Computed values

Q: What does HSE12+SOC give for the (11-20) KNaHg2Br6 surface (space group R-3) (d_slab = 3.6 Å)?
A: The ionization potential is 7.3 eV.

Q: What does DFT (PBEsol) give for the (11-20) HgZn3STe3 surface (space group P3m1) (d_slab = 8.5 Å)?
A: The ionization potential is 5.3 eV.